Calculated properties

Task: estimate the LAK on r²SCAN geometries result for MgZnO2 (Pmc21) with Sb on 3.12% of the Zn sites (6.6×10²⁰ cm⁻³) (ordered alloy, periodic array of neutral dopants, at the undoped r2SCAN lattice, site symmetry m, no spin-orbit coupling) (remark: not checked against measurements; another form is close in energy, and other methods may prefer it).
Answer: change in VBM energy due to doping, with the host atom cores as reference -0.015 eV, band-unfolding weight of the VBM state 94 %, Sb contribution to the valence band maximum 0.0 %, CBM shift upon doping, with host-core alignment 0.227 eV, unfolded weight at the conduction band edge Ec 82 % and percentage contribution of antimony to the conduction band minimum (CBM) 6.1 %

Task: estimate the r²SCAN on r²SCAN+rVV10 geometries result for a surface Ga atom (bonded to 3 N, and to C of the adsorbate; 0.1 Å below the adsorbate-free surface's top heavy atom) beside intact adsorbed acetylacetone (enol) on bare GaN(10-10) (coverage 1.01 per nm²) (remark: at best metastable, as a reacted form is lower).
Answer: Bader effective charge of gallium in the ground state 1.54 e and Bader charge on Ga in the core-hole state, including the charge of the hole 1.80 e

Task: estimate the rev-vdW-DF2 result for I-precovered (5.9 atoms/nm²), Si-terminated C54-TiSi2(111) with adsorbed TiBr4 (A = 1.36 nm²) (remark: the layer has a lower arrangement that the search missed).
Answer: sum of net atomic Bader charges over the adsorbate -0.07 e, Δφ on adsorption 0.04 eV and highest harmonic vibrational frequency of the adsorbate 381 cm^-1

Q: What does rev-vdW-DF2//r²SCAN+rVV10 give for the reaction O-GaMe2* + O3 → O-GaMe(OOOMe)* (oxidant's insertion; following O-H* + GaMe3 → O-GaMe2* + CH4; the grafted Ga is bonded to one O and one OH of the surface) on α-cristobalite SiO2(101) with 4.9 Q3 silanols (single Si-OH) per nm² (surface supercell of 1.63 nm²) (remark: not checked against measurements)?
A: The product energy referenced to the separated reactants is -2.71 eV and the reaction energy ΔE, separated reactants → product, at the most favorable site found is -2.82 eV.

Q: What does G0W0@ωB97X-D3(BJ)//ωB97X-D3(BJ) give for gaseous MoEtCl (name: chloro(ethyl)molybdenum) (remark: not checked against measurements)?
A: The vertical ionization energy from occupied level 1 (counted from the HOMO, degenerate levels as one) is 8.0 eV, the vertical ionization energy from occupied level 2 (counted from the HOMO, degenerate levels as one) is 8.1 eV, the vertical ionization energy from occupied level 3 (counted from the HOMO, degenerate levels as one) is 8.6 eV, the vertical ionization energy from occupied level 4 (counted from the HOMO, degenerate levels as one) is 9.7 eV, the vertical ionization energy from occupied level 5 (counted from the HOMO, degenerate levels as one) is 10.0 eV and the vertical ionization energy from occupied level 6 (counted from the HOMO, degenerate levels as one) is 10.9 eV.

Q: What does DFT (PBEsol) give for diffusion of the interstitial F along the Σ5 (310)[001] symmetric tilt grain boundary in fluorite CoSi2 (remark: not checked against measurements; some host atoms leave their sites in the lowest form)?
A: The E_seg relative to the same defect in bulk CoSi2 (negative = bound) is -1.29 eV.

Task: estimate the PBEsol + Kubo-Greenwood result for Ge randomly substituted for Ir in Ir (iridium) [Fm-3m] (defect-to-lattice-site ratio 12.0:100, frozen ions, orientationally averaged).
Answer: residual electrical resistivity 55.8 μΩ·cm and residual electrical resistivity normalized by defect concentration 4.6 μΩ cm per % of sites

Q: What does PBEsol on HSE06 geometries give for the F-F pair (F_O–F_O) in alpha-aluminium oxide [R-3c] (charge +1, spin 1/2, about C2 symmetry, nucleus: O with 4 Al at 1.80 to 1.99 Å, 1.8 Å from the atom with the most spin, mean of 2 alike, the higher in isotropic coupling's size of 2 such) (remark: this charge is never the stable one)?
A: The a_iso(¹⁷O) is -16.6 MHz, the anisotropic part b of the ¹⁷O hyperfine interaction (A∥ = a_iso + 2b) is -1.10 MHz, the oxygen-17 quadrupole coupling constant (QCC) is 2.48 MHz and the net unpaired spin inside the atomic Voronoi polyhedron is 0.007 electrons.

Q: What does ωB97M-V//ωB97X-D3(BJ) give for the gas-phase ion-pair formation e⁻ + CoCp(CO)(NCMe) → CoCp(NCMe)⁻ + CO⁺ + e⁻ (NCMe: acetonitrile) (remark: not checked against measurements; the double hybrid and the other functionals disagree; a ground state's spin is unsure)?
A: The thermochemical threshold at 0 K is 14.14 eV.

Q: What does r²SCAN with half a core hole give for an O atom (neighbours Ga at 1.75 Å (which has 4 O), Ga at 1.79 Å (5 O)) in a-GaZnO (Ga:Zn = 5:1) (defect-free, melt-quenched sample 4, broadened by 1 eV, energy scale aligned to the experimental peak of ZnO) (remark: not checked against measurements; a learned potential made the glass)?
A: The σ_peak (O K-edge absorption, 1st of 3 peaks) is 0.78 Mb, the O K-edge absorption cross section at the 2nd of 3 peaks is 1.12 Mb and the maximum cross-section of the 3rd of 3 peaks in the O K-edge absorption spectrum is 0.54 Mb.

Task: estimate the LC-ωPBE-D3(BJ)/SMD//B3LYP-D4 result for the aqueous cleavage of the B-O bond of B(OH)F-OSi(OH)3 (a cluster model of borosilicate glass) by HF with H3PO4 (3 further explicit waters, etchant at 1 mol/L, its parts already together, associative path) (remark: this method missed its lab check; the change with temperature is unreliable; rough, as its top isn't a saddle).
Answer: log10 of the pseudo-first-order Eyring rate constant per bond in s⁻¹ at 80 °C and 1 mol/L preassociated etchant 5.1 and log10 of the pseudo-first-order Eyring rate constant per bond in s⁻¹ at 160 °C and 1 mol/L preassociated etchant 4.8

Q: What does DFT (PBEsol) give for the polar orthorhombic Pca21 phase of HfO2 with selenium on 6.25% of the anion sites (stress-free Hf32O60Se4 cell, monodomain, 1 = long axis, 3 = polarization direction with fluorite as the nonpolar reference) (remark: not checked against measurements)?
A: The elastic stiffness coefficient c11 (Voigt notation) is 328 GPa, the elastic stiffness coefficient c22 (Voigt notation) is 295 GPa, the elastic stiffness coefficient c33 (Voigt notation) is 308 GPa, the elastic stiffness coefficient c23 (Voigt notation) is 130 GPa, the elastic stiffness coefficient c13 (Voigt notation) is 109 GPa and the elastic stiffness coefficient c12 (Voigt notation) is 183 GPa.